DFT results

Crystal, Symmetry, Theory, Remark, ΔH_mix relative to BaCl₂ (Pnma) and BaI₂ (Pnma) [meV atom⁻¹]
ordered BaI₁.₂₅Cl₀.₇₅, "Pm, No. 6", DFT (PBE), doubtful: it includes the strain energy of another functional's geometry, 1.152